alpha-ZnP2, electrons / HSE06 + spin-orbit coupling / max. power factor/τ (T = 300 K) 6.6 ×10¹⁰ W/(m K² s) / max. power factor/τ (T = 600 K) 15 ×10¹⁰ W/(m K² s) / max. power factor/τ (T = 900 K) 28 ×10¹⁰ W/(m K² s)
ZnCu2SiSe2S2 (No. 42), holes / HSE06 + spin-orbit coupling / peak relaxation-time-normalized power factor at 300 K with S at least 100 μV K⁻¹ in absolute value 15 ×10¹⁰ W/(m K² s)
alpha-AlTi3C2, holes / HSE06 + spin-orbit coupling / max. power factor/τ (T = 300 K) 3.0 ×10¹⁰ W/(m K² s) / max. power factor/τ (T = 600 K) 6.2 ×10¹⁰ W/(m K² s) / max. power factor/τ (T = 900 K) 7.1 ×10¹⁰ W/(m K² s)
In3TlS5 (No. 12), holes / r2SCAN + spin-orbit coupling / max. power factor/τ (T = 600 K) 22 ×10¹⁰ W/(m K² s) / max. power factor/τ (T = 900 K) 35 ×10¹⁰ W/(m K² s)
W2Ca2SrBa3O12 (No. 1), holes / HSE06 + spin-orbit coupling / max. power factor/τ (T = 300 K) 19 ×10¹⁰ W/(m K² s) / max. power factor/τ (T = 600 K) 24 ×10¹⁰ W/(m K² s) / max. power factor/τ (T = 900 K) 26 ×10¹⁰ W/(m K² s)
Ba6Mg7F26 (Immm), holes / r2SCAN + spin-orbit coupling (remark: The holes are so heavy that they may hop rather than move in bands, which the calculation assumes) / max. power factor/τ (T = 300 K) 3.8 ×10¹⁰ W/(m K² s) / max. power factor/τ (T = 600 K) 3.5 ×10¹⁰ W/(m K² s) / max. power factor/τ (T = 900 K) 4.0 ×10¹⁰ W/(m K² s)
BiSb3Te6 (No. 166), electrons / HSE06 + spin-orbit coupling / max. power factor/τ (T = 600 K) 14 ×10¹⁰ W/(m K² s) / max. power factor/τ (T = 900 K) 26 ×10¹⁰ W/(m K² s)
BaAgAs (P63/mmc), holes / HSE06 + spin-orbit coupling / peak relaxation-time-normalized power factor at 600 K with S at least 100 μV K⁻¹ in absolute value 13 ×10¹⁰ W/(m K² s)
Bi2Ge2Se5 (P-3m1), holes / r2SCAN + spin-orbit coupling (remark: The undoped crystal's own electrons and holes change the coefficient by 10 μV/K or more up to 10¹⁹ per cm³ at 600 K and up to 10²⁰ at 900 K, and the second set's often at heavier doping and lower temperature too. Those values hang on the gap, and on giving electrons and holes the same relaxation time. r2SCAN usually makes a gap too narrow. HSE06 gives these bands a gap of 0.39 eV) / peak relaxation-time-normalized power factor at 300 K with S at least 100 μV K⁻¹ in absolute value 24 ×10¹⁰ W/(m K² s)
half-Heusler RhTiSb, holes / HSE06 + spin-orbit coupling / peak relaxation-time-normalized power factor at 300 K with S at least 100 μV K⁻¹ in absolute value 15 ×10¹⁰ W/(m K² s)
SrSb2F12 (P-1), holes / HSE06 + spin-orbit coupling (remark: The holes are so heavy that they may hop rather than move in bands, which the calculation assumes) / max. power factor/τ (T = 900 K) 7.8 ×10¹⁰ W/(m K² s)
InYF6 (No. 225), holes / HSE06 + spin-orbit coupling / max. power factor/τ (T = 300 K) 31 ×10¹⁰ W/(m K² s) / max. power factor/τ (T = 600 K) 43 ×10¹⁰ W/(m K² s) / max. power factor/τ (T = 900 K) 50 ×10¹⁰ W/(m K² s)
Zr3Ba4O10 (No. 139), electrons / r2SCAN + spin-orbit coupling / peak relaxation-time-normalized power factor at 300 K with S at least 100 μV K⁻¹ in absolute value 6.2 ×10¹⁰ W/(m K² s)
ZnMg15O16 (No. 123), holes / r2SCAN + spin-orbit coupling / max. power factor/τ (T = 900 K) 18 ×10¹⁰ W/(m K² s)
BiSb3Te3S3 (No. 8), holes / HSE06 + spin-orbit coupling / max. power factor/τ (T = 300 K) 10 ×10¹⁰ W/(m K² s) / max. power factor/τ (T = 600 K) 24 ×10¹⁰ W/(m K² s) / max. power factor/τ (T = 900 K) 36 ×10¹⁰ W/(m K² s)
AuCdRbS2 (No. 54), holes / r2SCAN + spin-orbit coupling / max. power factor/τ (T = 600 K) 13 ×10¹⁰ W/(m K² s)